Ge₃Si₃N₈ (P3, No. 143), neutral point defect V_N (site 6 of 8), 28 atoms/cell | r2SCAN meta-GGA | mean radial shift ⟨Δr⟩ of the defect's first neighbours (negative if inward) -0.060 Å | largest displacement of a host atom 0.060 Å
Al₂La₂Ge (Cmcm, No. 63), neutral point defect Geᵢ, 30-atom supercell, referenced to the pure elements | r2SCAN meta-GGA | E_f 1.8 eV
CoMoGe (Pnma, No. 62) | r²SCAN+rVV10 | volume 13 Å³/atom
SnSi₇GeC (Cm, No. 8) | r2SCAN meta-GGA | crystal density 3.448 g/cc | average nearest-neighbor distance 2.220 Å | unit-cell parameter a 19.85 Å | b 3.749 Å | unit cell dimension c 5.369 Å | interaxial angle β in the conventional cell 105.5 °
GaAu₂Te₃ (Cc, No. 9), (010) facet, thickness t = 13.1 Å | TASK | calculated band-gap energy 0.0 eV
CuPt₃Sc₃Ge₂ (P6̄2m, No. 189), (101̄0) facet, thickness t = 5.7 Å | r²SCAN+SOC | calculated band-gap energy 0.0 eV
HfSi2C3 (Imm2), (100) surface, 8.0 Å film | r²SCAN+D3(BJ) | calculated band-gap energy 1.0 eV
Ag₁₁Sr₃ (C2/m, No. 12), point defect Ca_Sr (16-fold site), 1 out of 6 | r2SCAN meta-GGA | substitutional energy 0.1 eV
Al₆Cu₂CoIr (P3m1, No. 156), neutral point defect Cu_Co, 40-atom supercell, referenced to the pure elements | MS0 (remark: doubtful: it includes the strain energy of another functional's geometry) | E_f 0.3 eV
AlAg₂Pd₃ (C2/m, No. 12), neutral point defect V_Ag (site 2 of 3), 36 atoms/cell | DFT-LDA | near-Fermi-level density of states (DOS, window half-width ≈ 0.4 eV) 0.272 states/eV per atom
CaGeTe₂ (R3̄m, No. 166), point defect As_Te, 1 out of 14 | DFT-LDA (remark: doubtful: it includes the strain energy of another functional's geometry) | substitutional energy 1.3 eV
Mo₃W₂Nb (Cmmm, No. 65), (010) facet, thickness t = 19.0 Å | HISS | work function φ 3.7 eV